Computed values

GLLB-SC predicts that the cesium silver yttrium chloride Cs$_{2}$AgYCl$_{6}$ (space group #225) (on the lattice of Cs2NaYCl6) has a theoretical direct band gap of 6.984 eV.
GW (G₀W₀@LDA) predicts that fluorite-type magnesium difluoride (space group #225) (at 8 GPa) has a theoretical direct band gap of 12.12 eV. In the lab, MgF2 (P42/mnm) at ambient pressure shows a band gap of 12.2 eV.
PBE0 predicts that the lithium indium vanadium oxide Li$_{4}$InVO$_{6}$ (space group #8) has a theoretical direct band gap of 4.851 eV.
GW (G₀W₀@PBE) gives GaInO3 (space group P63/mmc) a theoretical direct band gap of 2.727 eV. Experimentally, GaInO3 (β-Ga2O3 type, C2/m) has a band gap of 3.3 eV (approximate).
PBE0 predicts that tetragonal perovskite barium metatitanate (+0.5% biaxial strain in the (100) plane) has a theoretical direct band gap of 4.543 eV. In experiments on unstrained BaTiO3 (P4mm), the smallest direct gap is 3.05 eV (298 K, optical absorption).
HSE06 hybrid DFT gives yttrium orthoscandate (space group #194) a theoretical direct band gap of 4.894 eV.
r2SCAN meta-GGA gives SnSi$_{2}$Ge$_{3}$ (space group #9) (-0.75% biaxial strain in the (001) plane) a theoretical direct band gap of 0.942 eV.
DFT-LDA predicts that MgGe$_{2}$ZrO$_{5}$ (space group #156) (+1.5% biaxial strain in the (0001) plane, other dimensions held) has a theoretical direct band gap of 1.216 eV.